Computed values

When an isolated pair of neutral Co and Nb atoms (lowest electronic state found) is calculated with scalar-relativistic r2SCAN, the energy of the next electron configuration found above the lowest (1.8 Å apart) is 0.09 eV and the energy of the next electron configuration found above the lowest (2 Å apart) is 0.34 eV.
When an O atom (bonded to 1 In and 3 Zn; 3.78 Å from the defect) at an O vacancy holding one H (charge -1; as H on metal; the missing O was bonded to 1 In and 3 Zn; nearest metals Zn at 1.5 Å, Zn at 1.8 Å, In at 2.0 Å, Zn at 2.5 Å and Zn at 3.1 Å) in amorphous indium-zinc oxide (1:3 In:Zn) is calculated with HSE06 on r2SCAN geometries (remark: such values missed their lab check; a learned potential made the glass; it may ionize in a larger cell; metals trap two of the electrons, and in HSE06 such forms are almost never as stable as charge +1), the quadrupole coupling C_Q of ¹⁷O is 2.12 MHz.
When C_B in BN (No. 216) (charge +1, no free-carrier scattering, 1e20 defects/cm³) is calculated with r2SCAN + T-matrix and Boltzmann transport (remark: this method missed its lab check on dopants that give free carriers; the defect's scattering is probably a little low), the mean phonon-defect scattering rate (3 THz) is 0.0038 ns⁻¹, the mean phonon-defect scattering rate (4 THz) is 0.014 ns⁻¹, the mean phonon-defect scattering rate (6 THz) is 0.083 ns⁻¹, the mean phonon-defect scattering rate (8 THz) is 0.29 ns⁻¹, the mean phonon-defect scattering rate (12 THz) is 1.7 ns⁻¹ and the mean phonon-defect scattering rate (16 THz) is 6.4 ns⁻¹.
We ran RPBE//rev-vdW-DF2 on the reaction Al(CH3)2ClI* + ScI2* → Al(CH3)ClI* + Sc(CH3)I2* on Al/Sc-terminated Al3Sc(111) (remark: this method puts whole depositions too far uphill) and found that its reaction energy (each species adsorbed separately) is -0.32 eV.
When interstitial F at the Σ3 (112)[1-10] symmetric tilt grain boundary in fluorite CoSi2 (one solute atom per 1.04 nm²) is calculated with DFT-r2SCAN (remark: not checked against measurements), the segregation energy from an interstitial site in bulk CoSi2 (negative if bound) (most stable site) is -2.56 eV.
We ran r2SCAN+rVV10 on one Cu atom on free-standing monolayer 1H-WS2 with two S vacancies, one in each face and as close as they can be (where it lands) (remark: this method missed its lab check) and found that its distance from the sheet's mid-plane is 1.95 Å.
We ran transition-state theory on r2SCAN+rVV10 on the reaction Hf(NMe2)4 → Hf(NMe2)3* + NMe2* (Hf(NMe2)4 = tetrakis(dimethylamido)hafnium) at a full inhibitor layer of 3-hexyne (bound by hexyne → C6H9* + ½ H2; 3.0 per nm²), less one molecule per cell, on clean (111) surface of platinum (1.67 nm² cell, gas at 10 Pa) (remark: not checked against measurements; an unconfirmed saddle; with estimated vibrations) and found that its log10 of the prefactor of the reaction from the adsorbed state in s⁻¹ (250 °C) is 7.9 and its log10 of the rate constant of the reaction from the adsorbed state in s⁻¹ (250 °C) is -7.9.
When a vacancy of O next to a vacancy of Zr in monoclinic ZrO2 (P21/c) (charge -3, spin 1/2, on the O site with 3 Zr at a mean 2.09 Å, about C1 symmetry, nucleus: Zr with 6 O at 2.05 to 2.27 Å, 3.43 Å from the atom with the most spin) is calculated with DFT-HSE06 (remark: hardly checked against measurements for such a metal; much of the isotropic part may be the PAW potential's error; the isotropic part is numerically unsure by about 3 MHz; the orbital term is left out, and may be large; the isotropic part lacks core polarization), the principal ⁹¹Zr hyperfine value (smallest in size) is -38.3 MHz, the principal ⁹¹Zr hyperfine value (middle in size) is -50.4 MHz and the principal ⁹¹Zr hyperfine value (largest in size) is -81.4 MHz.